* Ga4B2N4AsP [Cm]: vdW-DF-cx (remark: doubtful: it includes the strain energy of another functional's geometry) mixing enthalpy with respect to Imm2 Ga2BN2P and Imm2 Ga2BN2As 1.761 meV atom⁻¹